Zr$_{3}$GeO$_{8}$ in I$\bar{4}$2m, Zr-site Ti (4-fold site), substituted fraction x = 1/6
functional: DFT-LDA
calculated widest gap near the Fermi level: 3.113 eV
calculated gap between filled and empty levels: 3.113 eV

HfTi5N4O6 in Cm, V substituting for Ti (site 2 of 5), 1 in 15
functional: DD-RSH-CAM
calculated widest gap near the Fermi level: 3.645 eV
calculated gap between filled and empty levels: 3.645 eV
net spin moment of the cell: 1 μB
largest spin moment on one atom: 0.832 μB

BiCaO$_{2}$I in I4mm, Ca-site In, substituted fraction x = 1/5
functional: DD-r2SCANH
calculated widest gap near the Fermi level: 1.573 eV
calculated gap between filled and empty levels: 1.501 eV
net spin moment of the cell: 1 μB
largest spin moment on one atom: 0.408 μB

ZnMgSiO$_{4}$ in Cm
functional: HSE
calculated widest gap near the Fermi level: 4.192 eV
calculated gap between filled and empty levels: 4.192 eV

Sr$_{2}$GeO$_{4}$ in Ama2, Sr-site Y (15-fold site), substituted fraction x = 1/8
functional: GW (G0W0@r2SCAN)
calculated widest gap near the Fermi level: 2.446 eV
calculated gap between filled and empty levels: 2.168 eV

Al$_{2}$Se$_{5}$ in C2/m, neutral Al interstitial, 35-atom simulation cell
functional: HSE06+D3(BJ)
calculated widest gap near the Fermi level: 1.598 eV
calculated gap between filled and empty levels: 0.000 eV

Al$_{3}$GaAs$_{4}$ in R3m, neutral Al vacancy (site 3 of 6), 48-atom simulation cell
functional: GGA-PBEsol
calculated widest gap near the Fermi level: 0.652 eV
calculated gap between filled and empty levels: 0.000 eV
experimental value: undoped Ga0.25Al0.75As (alloy, F-43m): band gap = 2.0 eV (300 K, indirect, Schottky barrier photoresponse)

TiLi$_{2}$Cs$_{2}$O$_{4}$ in P$\bar{1}$
functional: CAM-B3LYP
calculated widest gap near the Fermi level: 8.547 eV
calculated gap between filled and empty levels: 8.547 eV

CaSr$_{3}$O$_{4}$ in Pm$\bar{3}$m
functional: HSE
calculated widest gap near the Fermi level: 4.863 eV
calculated gap between filled and empty levels: 4.863 eV

Zn$_{3}$Cd$_{3}$SeTe$_{5}$ in P3m1, neutral Te vacancy (site 4 of 5), 36-atom simulation cell
functional: vdW-DF
calculated widest gap near the Fermi level: 0.517 eV
calculated gap between filled and empty levels: 0.517 eV

SiS$_{2}$ in P2$_{1}$/c
functional: HSE06+D3(BJ)
calculated widest gap near the Fermi level: 4.115 eV
calculated gap between filled and empty levels: 4.115 eV

NaCuZr2F11 in P-1, neutral F vacancy (site 5 of 6), 30-atom cell
functional: HSE
remark: doubtful
calculated widest gap near the Fermi level: 2.648 eV

TlIO3 in R3m
functional: r²SCAN
calculated widest gap near the Fermi level: 3.091 eV
calculated gap between filled and empty levels: 3.091 eV

SnPtO4 in P2/m, neutral Sn-on-Pt antisite, 24-atom cell
functional: BLYP
calculated widest gap near the Fermi level: 0.647 eV
calculated gap between filled and empty levels: 0.647 eV

MgBaSiS$_{4}$ in P2$_{1}$/m, neutral S vacancy (site 1 of 3), 28-atom simulation cell
functional: DD-r2SCANH
calculated widest gap near the Fermi level: 4.114 eV
calculated gap between filled and empty levels: 4.114 eV

Mo$_{3}$W$_{2}$S$_{9}$Se, nanosheet
functional: TASK
calculated widest gap near the Fermi level: 1.778 eV
calculated gap between filled and empty levels: 1.778 eV

CaTeO$_{4}$ in I4$_{1}$/a, neutral Ca interstitial, 24-atom simulation cell
functional: HSE06@PBE
calculated widest gap near the Fermi level: 3.370 eV
calculated gap between filled and empty levels: 3.370 eV

rutile HfO$_{2}$, neutral O vacancy, 24-atom simulation cell
functional: HSE
calculated widest gap near the Fermi level: 3.084 eV
calculated gap between filled and empty levels: 2.104 eV
experimental value: undoped HfO2 (phase not stated): band gap = 5.5 eV

Ga3Al2N4P in Cm, Hg substituting for Al (site 1 of 2), 1 in 6
functional: HSE
calculated widest gap near the Fermi level: 0.555 eV
calculated gap between filled and empty levels: 0.000 eV

FeNaO$_{2}$ in Pc, O-site F (site 2 of 2), substituted fraction x = 1/16
functional: r²SCAN
calculated widest gap near the Fermi level: 0.973 eV
calculated gap between filled and empty levels: 0.973 eV

KAuSe2 in P4/mbm, neutral Au vacancy, 32-atom cell
functional: DFT-LDA
calculated widest gap near the Fermi level: 0.270 eV
calculated gap between filled and empty levels: 0.000 eV

Al$_{3}$Ga$_{2}$InAs$_{6}$ in R3, As-site Ge (site 3 of 4), substituted fraction x = 1/24
functional: DFT-LDA
calculated widest gap near the Fermi level: 0.578 eV
calculated gap between filled and empty levels: 0.000 eV

ScBaAsO$_{5}$ in C2/c
functional: HSE
calculated widest gap near the Fermi level: 4.854 eV
calculated gap between filled and empty levels: 4.854 eV

Ta$_{2}$O$_{5}$ in Cmmm, O-site Se (site 3 of 3), x_Se = 2%
functional: HSE
calculated widest gap near the Fermi level: 2.375 eV
calculated gap between filled and empty levels: 2.375 eV
experimental value: Ta2O5 (phase not stated): band gap = 4.0 eV (n-type)

B1 YN
functional: HSE12s
calculated widest gap near the Fermi level: 1.206 eV
calculated gap between filled and empty levels: 1.206 eV
experimental value: band gap = 1.5 eV

natisite-type TiNa$_{2}$GeO$_{5}$
functional: B1WC
calculated widest gap near the Fermi level: 5.088 eV
calculated gap between filled and empty levels: 5.088 eV

KCuSe in P63/mmc
functional: HSE
calculated widest gap near the Fermi level: 1.383 eV
calculated gap between filled and empty levels: 1.383 eV

β-CdC$_{2}$O$_{4}$, C-site B, substituted fraction x = 1/8
functional: GGA-PBEsol
remark: doubtful
calculated widest gap near the Fermi level: 2.103 eV

BiTaNa$_{2}$O$_{6}$ in R3, Ta-site Mo, x_Mo = 25%
functional: r²SCAN
calculated widest gap near the Fermi level: 1.227 eV
calculated gap between filled and empty levels: 0.000 eV

RbPO$_{2}$H$_{2}$ in Pnma
functional: HSE
calculated widest gap near the Fermi level: 6.699 eV
calculated gap between filled and empty levels: 6.699 eV

HfPtS4 in P-3m1, neutral Pt vacancy, 24-atom cell
functional: r²SCAN
calculated widest gap near the Fermi level: 0.508 eV
calculated gap between filled and empty levels: 0.508 eV

YSc5N6 in P4/mmm, neutral Sc vacancy (site 2 of 3), 48-atom cell
functional: HSE
remark: doubtful: the moment doesn't fit the electron count, so bands are partly filled on this k-mesh
calculated widest gap near the Fermi level: 0.601 eV
calculated gap between filled and empty levels: 0.000 eV
net spin moment of the cell: 1.75 μB
largest spin moment on one atom: 0.238 μB